Calculated properties

When MoO2Cl2 adsorbed on a full inhibitor layer of acetic acid (bound by AcOH + OH* → C2H3O2* + H2O; 3.4 per nm²) on amorphous SiO2 surface bearing 4.1 OH groups per nm² (A = 1.45 nm² per cell) is calculated with rev-vdW-DF2//r2SCAN+rVV10 (remark: not checked against measurements; one patch of a glass that a learned potential made; the slab has a lower form), the E_ads of the molecule (negative = bound) is -0.61 eV.
When (cyclopentadienyl)tris(dimethylamido)hafnium adsorbed on a full inhibitor layer of 1-hexyne (bound by BuCCH → C6H9* + ½ H2; 6.3 per nm²) on pristine Ru(0001) (A = 1.57 nm² per cell) is calculated with rev-vdW-DF2//r2SCAN+rVV10 (remark: not checked against measurements), the E_ads of the molecule (negative = bound) is -0.53 eV.
When bis(cyclopentadienyl)dimethylhafnium adsorbed on a full inhibitor layer of (dimethylamino)trimethylsilane (bound by SiMe3(NMe2) + H* → SiC3H9* + C2H7N; 2.5 per nm²), less one molecule per cell, on amorphous HfO2 surface bearing 6.7 OH groups per nm² (A = 1.19 nm² per cell) is calculated with ωB97M-V//r2SCAN+rVV10 (remark: not checked against measurements; one patch of a glass that a learned potential made), the E_ads of the molecule (negative = bound) is -1.25 eV.
When tetrakis(dimethylamido)hafnium adsorbed on a full inhibitor layer of butylamine (bound by BuNH2 → C4H11N*; 1.7 per nm²), less one molecule per cell, on a-Si3N4 slab terminated by NH2 (4.3 nm⁻²) and NH (4.3 nm⁻²) (A = 1.16 nm² per cell) is calculated with ωB97M-V//r2SCAN+rVV10 (remark: not checked against measurements; one patch of a glass that a learned potential made; the slab has a lower form), the E_ads of the molecule (negative = bound) is -1.79 eV.